* Sb2Se (P-3m1): r²SCAN+D4 B0 34 GPa